PBEsol gives MgSc3Ir2 (P4/mmm) a wavenumber of the lowest-lying optical phonon at the Brillouin zone centre (negative if imaginary) of 68.19 cm^-1.